Simulation summary

Q: What does r2SCAN+SOC give for orthorhombic Ga5N2P2As (space group Imm2) (remark: doubtful: it includes the strain energy of another functional's geometry)?
A: The heat of formation is -0.3 eV/atom.